Simulation summary

Cu2GaScO4 (P-3m1), on the lattice of Cu2GaAlO4 | DFT-PBEsol | elastic constant C33 639.6 GPa | elastic constant C44 4.09 GPa